Calculated properties

formula & space group & method & remark & result \\
\hline
Zn$_{2}$HgCdTe$_{4}$ & P-42m & hybrid DFT (HSE06) & - & density ρ 6.180 g/cm³; nearest-neighbor distance averaged over all atoms 2.717 angstrom; unit-cell edge length a 6.335 angstrom; unit cell dimension c 6.388 angstrom; average bond length from Te to its 4 closest atoms 2.753 angstrom \\
SnSrS$_{3}$ & C2/m & DFT-PBEsol & without LO-TO splitting & top zone-centre optical mode 346 cm-1 \\